compound, space group, case, functional, result
ScMoO4F, Pnma, -, HSE06, magnetization M 0.0 μB per atom
ScTa3Fe6Co2, P3m1, -, r²SCAN, ΔHf -0.1 eV atom⁻¹
Mo₄Y₂BaO₁₆, No. 15, -, r2SCAN+rVV10, shear elastic modulus 34 GPa; elastic modulus 87 GPa
ZnSiN₂ (zinc silicon nitride), No. 166, (011̄2) surface plane, r²SCAN, γ_surf 0.5 J/m2
BeSeO₄ (beryllium selenate), No. 82, -, r²SCAN, shear elastic modulus 29 GPa; elastic modulus 68 GPa
Mg3ZnO4, I4/mmm, -, r²SCAN, V/N 9 Å³ per atom
Ga₂Te₃ (gallium sesquitelluride), No. 44, -, r2SCAN+rVV10, V/N 31 Å³ per atom
Co₃VTi₂H₅, No. 129, -, r²SCAN, V/N 8 Å³ per atom
Sc₃GdO₆, No. 61, -, r²SCAN, D_calc 5.24 g/cm³; energy relative to competing phases 27 meV atom⁻¹; cohesive energy of the solid 7.12 eV atom⁻¹
AlMnFe₂, No. 123, -, "LDA, by the generalised Bloch theorem", generalized Bloch theorem (GBT) stabilization energy of a spin spiral with respect to the lowest-energy collinear configuration 0.0 meV per magnetic atom
SnInMnCu₃O₆, No. 5, start: HSE06, spin-polarised G0W0 from HSE06 (with r2SCAN+U's spin-orbit coupling added), HSE06+G0W0 band gap with spin-orbit coupling 2.43 eV; energy separation between spin-up and spin-down conduction band minima from one-shot GW on HSE06 with spin-orbit interaction 0.00 eV; separation between the CBM and the lowest empty d state in spin-orbit-corrected one-shot GW starting from HSE06 3.38 eV
MoNiN₂, No. 160, -, r²SCAN, highest magnetic moment on any atom 1.43 μB; saturation magnetisation μ_0M_s 0.00 T; magnitude of the spin polarization at the Fermi level 0.00 %; magnetic energy difference ΔE = E_other − EFM (lowest-energy other order) -74 meV per magnetic atom
MgFeGeVO₆, No. 1, -, r2SCAN+U, D_calc 4.94 g/cm³; energy relative to competing phases 41 meV atom⁻¹
MnZn₁₅Ag₁₆F₄₈, No. 139, -, r²SCAN, D_calc 6.01 g/cm³; energy relative to competing phases 45 meV atom⁻¹; cohesive energy of the solid 3.42 eV atom⁻¹
BeCN₂, No. 185, -, r2SCAN+rVV10, ΔHf -0.6 eV atom⁻¹
Ra2Sr2Ag2PbBi2Te6, R-3m, -, r2SCAN+rVV10, V/N 37 Å³ per atom